NaTl₂GaF₆ (Fm3̄m)
functional: r2SCAN
formation energy: -2.62 eV/atom

NaNbO₂(OH)₂ (Pnc2)
functional: r2SCAN
formation energy: -2.04 eV/atom

ScZrC₂ (R3̄m)
functional: r2SCAN
formation energy: -0.66 eV/atom

WMo2Se4S2 (Amm2)
functional: r2SCAN
formation energy: -0.78 eV/atom

Sr3Au2O6 (P1)
functional: r2SCAN
formation energy: -1.76 eV/atom

Ca₅P₈ (C2/m)
functional: r2SCAN+rVV10
formation energy: -1.09 eV/atom

MgSe (P63/mmc)
functional: HSE06
formation energy: -1.37 eV/atom
experimental value: MgSe (phase not stated): formation enthalpy = -272.9 kJ/mol, or -1.414 eV/atom

Na2InAlS4 (I-4)
functional: r2SCAN+rVV10
formation energy: -1.23 eV/atom